DFT results

| crystal | space group | system | method | remark | result |
|---|---|---|---|---|---|
| Bi4Si3O12 | I-43d | Se substituting for Si, 1 in 6 | DFT (PBEsol) | doubtful: two programs disagree under PBEsol | energy of substitution 7.42 eV |
| ordered In0.25Al0.75P0.5Sb0.5 | P3m1 | (11-20)-oriented surface, 4.2 Å film | HISS+SOC | - | computed lowest direct bandgap 2.676 eV |
| Sr3BSbO3 | P6_3/mmc | - | r2SCAN meta-GGA | - | computed largest energy gap near the Fermi level 2.587 eV; computed gap between the highest occupied and lowest unoccupied levels 2.587 eV |
| Al2B3As3Sb2 | C2 | tin substitutional on aluminum (Sn_Al) (site 2 of 2), 1 in 10 | r2SCAN meta-GGA | - | lattice constant a 5.305 Å; unit cell dimension b 27.56 Å; cell parameter along the c axis 3.741 Å; average bond length at the dopant site (4 nearest neighbors) 2.639 Å; volumetric strain based on volume per atom 1.143 % |
| MgCdPbHgSe4 | I-4 | - | r2SCAN meta-GGA | - | computed bandgap energy 1.22 eV |
| CaMn2SnO6 | R3 | Co substituting for Mn (site 2 of 2), 1 in 8 | HSE06 hybrid DFT | - | lattice constant a 5.247 Å; cell parameter along the c axis 14.51 Å; average bond length at the dopant site (6 nearest neighbors) 2.180 Å; volumetric strain based on volume per atom -0.739 % |
| Nb2MoAl3N6 | P3m1 | - | r2SCAN meta-GGA | - | lattice constant a 3.097 Å; cell parameter along the c axis 16.80 Å |
| ordered Ge0.5Si0.5O2 | P-42_1m | (001)-oriented surface, 11.2 Å film | DFT (PBEsol) | - | valence band maximum below the vacuum level 6.40 eV |